DFT results

Si(100)-(2×1) with H-Si-Si-H surface dimers, reaction Si-H* + Mn(EtCp)2 → Si-Mn(EtCp)* + EtCpH (ligand exchange on a hydrogen-ended surface), A = 1.18 nm² per surface cell; r2SCAN+rVV10 (remark: the gas's spin state is unsure); zero-point correction to the adsorption energy before reaction 0.06 eV; zero-point correction to the reaction energy (from the separated reactants to the separated products) 0.09 eV